{"formula": "Al₂B₃As₃P₂", "sg": "Cm", "xc": "revPBE+D3(BJ)", "remark": "doubtful: it includes the strain energy of another functional's geometry", "energy of mixing from Al2B3P5 and Al2B3As5 in the Cm structure [meV/atom]": 21.56}